* CoNiAs in F-43m: HSE06 (remark: doubtful: it includes the strain energy of another functional's geometry) energy relative to the P-62m phase 42.84 meV per atom
* orthorhombic Ca-In compound Ca2In in Cmc21, no. 36: MACE-MPA-0 (machine-learned potential) (remark: doubtful: it relaxed to a cell whose proportions differ from the given one's by over 8%) energy relative to the P-62m phase 90.64 meV per atom